Simulation summary

At the PET-MAD-S 1.6 (machine-learned potential) level, monoclinic Al5AsN2Sb2 [Cm, monoclinic] shows an energy of formation of -0.5 eV per atom.
At the DFT-PBEsol level, NiCuAl2 [P3m1] shows an energy of formation of -0.1 eV per atom.